Crystal  System  Method  Remark  Segregation energy relative to a substitutional site in bulk Mo (negative = favorable segregation) [eV]
Sb solute at the Σ19 (116)/[1-10] symmetrical tilt grain boundary of bcc Mo  substitutional at the most compressed Mo site, one solute per 0.61 nm²  r²SCAN  this method missed its lab check  -0.70